Computed values

SevenNet-l3i5 (machine-learned potential) predicts that Nb2Fe intermetallic (No. 164) (under 2.5 GPa pressure) (remark: doubtful: it relaxed to a cell whose proportions differ from the given one's by over 8%) has a lowest optical-branch frequency at the BZ center (negative for an imaginary mode) of 81.16 cm^-1.

r²SCAN gives HgZnTe2 (mercury zinc telluride) (No. 122) (under 4.5 GPa pressure) a lowest optical-branch frequency at the BZ center (negative for an imaginary mode) of 16.94 cm^-1.

r²SCAN gives GaAl3As4 (gallium aluminum arsenide) (No. 38) a lowest optical-branch frequency at the BZ center (negative for an imaginary mode) of 69.90 cm^-1, a directionally averaged lattice thermal conductivity κL at room temperature of 46.97 W/m-K and a directionally averaged lattice thermal conductivity at room temperature without isotope scattering of 47.61 W/m-K.

r²SCAN predicts that Y6MoO12 (yttrium molybdenum oxide) (No. 148) (uniaxially strained by -3% along [11-20]) has a lowest optical-branch frequency at the BZ center (negative for an imaginary mode) of 108.5 cm^-1, a mean high-frequency relative permittivity of 4.461 and a directionally averaged long-wavelength refractive index of 2.112.

r²SCAN gives MgCd4SSe4 (No. 44) a lowest optical-branch frequency at the BZ center (negative for an imaginary mode) of 35.82 cm^-1, a mean high-frequency relative permittivity of 5.815 and a directionally averaged long-wavelength refractive index of 2.411.

PET-MAD-S 1.6 (machine-learned potential) predicts that ZrCu3S4 (zirconium copper sulfide) (No. 121) has a lowest optical-branch frequency at the BZ center (negative for an imaginary mode) of 66.21 cm^-1.

HSE06 gives Cd3Zn2Se3STe (No. 8) (uniaxially strained by +2% along [010]) a lowest optical-branch frequency at the BZ center (negative for an imaginary mode) of 36.78 cm^-1.

PBEsol gives Ta5W intermetallic (No. 123) a lowest optical-branch frequency at the BZ center (negative for an imaginary mode) of 54.90 cm^-1.